DFT results

compound  symmetry  functional  result  experiment
YSc2Se3Cl3  Pmmn  r2SCAN+rVV10  theoretical density 3.69 g/cc; signed distance to the hull of all other phases (positive above) 39 meV atom⁻¹; cohesive energy E_c 5.01 eV atom⁻¹  -
lead(II) arsenate (Pb3(AsO4)2)  P21/c  r2SCAN+rVV10  theoretical density 7.69 g/cc; signed distance to the hull of all other phases (positive above) -64 meV atom⁻¹; cohesive energy E_c 4.44 eV atom⁻¹  density 7.8 g/cm³
LiGa2SbO6  R3  DFT (r2SCAN)  theoretical density 6.00 g/cc; cohesive energy E_c 4.62 eV atom⁻¹  -
Cs2LiAlCl6  P-3m1  r2SCAN+rVV10  theoretical density 3.26 g/cc; cohesive energy E_c 3.68 eV atom⁻¹  -
Pd2CuZn  Fm-3m  DFT-PBEsol  theoretical density 10.68 g/cc; density of states at the Fermi level 0.17 per eV per atom  -
Be7NbO9F  P2  DFT (r2SCAN)  theoretical density 3.48 g/cc; signed distance to the hull of all other phases (positive above) 31 meV atom⁻¹; cohesive energy E_c 6.28 eV atom⁻¹  -
ThBe2Ge2  I4/mmm  DFT-PBEsol  theoretical density 8.13 g/cc; density of states at the Fermi level 0.29 per eV per atom  -
InGa3Se6  P1  DFT (r2SCAN)  theoretical density 5.02 g/cc; signed distance to the hull of all other phases (positive above) 11 meV atom⁻¹; cohesive energy E_c 3.30 eV atom⁻¹  -
barium zincate (BaZnO2)  P3221  r2SCAN+rVV10  theoretical density 5.88 g/cc; signed distance to the hull of all other phases (positive above) 7 meV atom⁻¹; cohesive energy E_c 4.71 eV atom⁻¹  -
Co3OsSb12  R-3  DFT (r2SCAN)  theoretical density 7.96 g/cc; signed distance to the hull of all other phases (positive above) 21 meV atom⁻¹; cohesive energy E_c 3.40 eV atom⁻¹; density of states at the Fermi level 0.55 per eV per atom  -
Rb2KTlCl4  R3m  r2SCAN+rVV10  theoretical density 4.11 g/cc; signed distance to the hull of all other phases (positive above) 12 meV atom⁻¹; cohesive energy E_c 3.28 eV atom⁻¹  -
TlZr3Se4  P-6m2  DFT-PBEsol  theoretical density 7.21 g/cc; density of states at the Fermi level 0.66 per eV per atom  -
LiBiSb2  P4/mmm  r2SCAN+rVV10  theoretical density 7.23 g/cc; signed distance to the hull of all other phases (positive above) 76 meV atom⁻¹; cohesive energy E_c 2.62 eV atom⁻¹; density of states at the Fermi level 0.41 per eV per atom  -
Na2Sm3Hg2Tl2  I4/mmm  DFT (r2SCAN)  theoretical density 8.50 g/cc; signed distance to the hull of all other phases (positive above) 20 meV atom⁻¹; density of states at the Fermi level 0.63 per eV per atom  -
InSn2Se2Br  P3m1  r2SCAN+rVV10  theoretical density 5.56 g/cc; signed distance to the hull of all other phases (positive above) 99 meV atom⁻¹; cohesive energy E_c 3.24 eV atom⁻¹  -
Ba2SrUO6  R-3  r2SCAN+rVV10  theoretical density 6.72 g/cc; signed distance to the hull of all other phases (positive above) 7 meV atom⁻¹; cohesive energy E_c 6.34 eV atom⁻¹  -
KNbWO6  Cc  DFT (r2SCAN)  theoretical density 4.82 g/cc; signed distance to the hull of all other phases (positive above) -6 meV atom⁻¹; cohesive energy E_c 6.19 eV atom⁻¹  -
ordered Mg0.4Zn0.6Se  I-4m2  DFT (r2SCAN)  theoretical density 4.40 g/cc; signed distance to the hull of all other phases (positive above) 16 meV atom⁻¹; cohesive energy E_c 3.13 eV atom⁻¹  -
NiAs-type IrSn  -  DFT (r2SCAN)  theoretical density 13.30 g/cc; signed distance to the hull of all other phases (positive above) -20 meV atom⁻¹; cohesive energy E_c 5.45 eV atom⁻¹; density of states at the Fermi level 0.37 per eV per atom  -
BeCH4Br2  Aem2  r2SCAN+D3  theoretical density 2.43 g/cc; signed distance to the hull of all other phases (positive above) 2 meV atom⁻¹  -
ZnBe2S3  Imm2  DFT (r2SCAN)  theoretical density 3.11 g/cc; signed distance to the hull of all other phases (positive above) 17 meV atom⁻¹; cohesive energy E_c 4.11 eV atom⁻¹  -
tin dioxide (SnO2)  C2/m  DFT (r2SCAN)  theoretical density 6.53 g/cc; signed distance to the hull of all other phases (positive above) 67 meV atom⁻¹; cohesive energy E_c 4.78 eV atom⁻¹  SnO2 (P42/mnm): cohesive energy 330 kcal/mol (atomization energy per formula unit); SnO2 (tetragonal, P42/mnm): density 6.85 g/cm³ (298 K)
MgPd2Cd  Fm-3m  DFT (r2SCAN)  theoretical density 8.86 g/cc; signed distance to the hull of all other phases (positive above) 14 meV atom⁻¹; cohesive energy E_c 3.33 eV atom⁻¹; density of states at the Fermi level 0.38 per eV per atom  -
(HF)3(NF3)  R3  r2SCAN+D4  theoretical density 1.64 g/cc; signed distance to the hull of all other phases (positive above) 23 meV atom⁻¹  -